Calculated properties

Ba3Sc2HfO9 (P-3m1), (0001) surface, ending in Sc over BaO3 by r²SCAN => vacuum work function 2.56 eV
YSi3(001) surface (No. 139), terminated by Y over 4 Si by r²SCAN => vacuum work function 3.40 eV
NiPt3(100) surface (No. 123), terminated by half a plane of Pt over NiPt by r²SCAN => vacuum work function 5.10 eV
Ti2AlC (R3m), (10-11) surface, ending in Ti over C by r²SCAN => vacuum work function 2.99 eV
Fe2AlO4 spinel (Fd-3m), (111) surface, ending in half a plane of Fe over Al by r²SCAN => vacuum work function 3.56 eV
La3Ni2Ge4 (C2/m), (100) surface, ending in half a plane of La over Ge and Ni by r²SCAN => vacuum work function 2.86 eV
Nb6MnRh(110) surface (No. 200), terminated by half a plane of Nb over 2 Nb and MnRh by r²SCAN => vacuum work function 3.55 eV
ScMnFe (Imma), (011) surface, ending in Sc over Mn2Fe by r²SCAN => vacuum work function 2.52 eV
iridium (Ir) (No. 194), (0001) facet, terminated by Ir over Ir by r²SCAN => vacuum work function 5.50 eV; vs experiment: Ir (Fm-3m): work function 5.3 eV (polycrystal, Richardson value with fitted prefactor, thermionic emission)
MnP-type palladium monosilicide(100) surface, terminated by Si over 2 Pd by r²SCAN => vacuum work function 5.00 eV
SrCaPd2Sn4 (Amm2), (001) surface, ending in Sr over 2 Sn by r²SCAN => vacuum work function 2.46 eV
ScAg2 (I4/mmm), (001) surface, ending in Ag over Sc by r²SCAN => vacuum work function 4.44 eV
WC-type ZrSe(10-11) surface (No. 187), terminated by Se over Zr by r²SCAN => vacuum work function 3.57 eV
LaIrIn2 (Cmcm), (010) surface, ending in La over 2 In by r²SCAN => vacuum work function 3.12 eV
PrNi4B(10-10) surface (No. 191), terminated by Pr2Ni2 over NiB by r²SCAN => vacuum work function 3.46 eV
La4MgIr(110) surface (No. 216), terminated by La6Mg2Ir2 over Mg by r²SCAN => vacuum work function 2.70 eV
Ta3Te4(001) surface (No. 12), terminated by Ta over Te by r²SCAN => vacuum work function 3.38 eV
Ti2Cu3(103) surface (No. 139), terminated by Cu over Ti, Cu and Cu by r²SCAN => vacuum work function 4.02 eV
Na11Li5Ba14N6 (F-43m), (100) surface, ending in Ba over N by r²SCAN => vacuum work function 2.39 eV
Nb4V2Si5(010) surface (No. 72), terminated by half a plane of Si over NbSi by r²SCAN => vacuum work function 4.29 eV
Ti3IrPtIn3(0001) surface (No. 174), terminated by IrPtIn3 over 3 Ti by r²SCAN => vacuum work function 4.37 eV
Sr4ZnIn3(001) surface (No. 123), terminated by Zn over Sr by r²SCAN => vacuum work function 3.88 eV
GdNiGe3(010) surface (No. 65), terminated by 2 Ge over Ni by r²SCAN => vacuum work function 5.24 eV
ZrCu(110) surface (No. 8), terminated by Cu over Zr and Cu by r²SCAN => vacuum work function 4.09 eV